Calculated properties

We ran LAK on r²SCAN geometries on an In atom (bonded to 5 O at 2.07 to 2.34 Å) in InGaZnO$_4$ with an amorphous structure (defect-free, quenched sample 8) (remark: such values missed their lab check, which had only other elements; a learned potential made the glass) and found that its QCC C_Q for In-115 is 254 MHz.